scalar-relativistic MP2 run on an isolated pair of neutral Cl and Sr atoms, lowest electronic state found, relative to the separate atoms (remark: not checked against measurements) finished: interaction energy at a separation of 2.2 Å = -3.253 eV
scalar-relativistic Hartree-Fock run on Sc + In system (two neutral atoms in free space), lowest-energy electronic solution found, vs. two non-interacting atoms (remark: not checked against measurements) finished: interaction energy at a separation of 0.3 Å = 6943.8 eV, interaction energy at a separation of 0.35 Å = 4678.7 eV, interaction energy at a separation of 0.4 Å = 3283.6 eV, interaction energy at a separation of 0.45 Å = 2379.5 eV, interaction energy at a separation of 0.5 Å = 1774.7 eV, interaction energy at a separation of 0.6 Å = 1021.7 eV
scalar-relativistic Hartree-Fock run on Be + Y system (two neutral atoms in free space), lowest-energy electronic solution found, vs. two non-interacting atoms (remark: not checked against measurements) finished: interaction energy at a separation of 0.35 Å = 985.2 eV, interaction energy at a separation of 0.4 Å = 705.6 eV, interaction energy at a separation of 0.45 Å = 514.8 eV, interaction energy at a separation of 0.5 Å = 383.8 eV, interaction energy at a separation of 0.6 Å = 227.7 eV, interaction energy at a separation of 0.7 Å = 144.7 eV
scalar-relativistic r2SCAN run on F + Mg system (two neutral atoms in free space), lowest-energy electronic solution found, vs. two non-interacting atoms (remark: not checked against measurements) finished: interaction energy at a separation of 0.9 Å = 45.89 eV, interaction energy at a separation of 1 Å = 26.15 eV, interaction energy at a separation of 1.1 Å = 13.10 eV, interaction energy at a separation of 1.2 Å = 5.159 eV, interaction energy at a separation of 1.3 Å = 0.455 eV, interaction energy at a separation of 1.4 Å = -2.254 eV